We ran transition-state theory on optB88-vdW//r²SCAN+rVV10 on the reaction O-H* + RuCp2 → O-Ru(C5H5)* + CpH (RuCp2 = bis(cyclopentadienyl)ruthenium) at a full inhibitor layer of (dimethylamino)trimethylsilane (bound by SiMe3(NMe2) + H* → SiC3H9* + C2H7N; 0.7 per nm²) on SiOCH model surface of methylated a-SiO2 (2.8 Si-CH3/nm², 1.4 OH/nm²) (1.45 nm² supercell, gas pressure 10 Pa) (remark: not checked against measurements; one patch of a glass that a learned potential made; the slab may have a lower form; with estimated vibrations) and found that its k_B T² d ln k/dT for the reaction from the adsorbed state at 250 °C is 2.21 eV, its lg(k/s⁻¹) for the reaction starting from the adsorbed state, 250 °C is -9.3, its log10(k_rev/s⁻¹) at 250 °C is 6.9, its E_a for desorption of the gaseous product (Arrhenius, 250 °C) is 1.37 eV, its log10 k_des (k_des in s⁻¹) for the gaseous product at 250 °C is 5.4 and its log10 of the reaction probability at 250 °C is -20.5.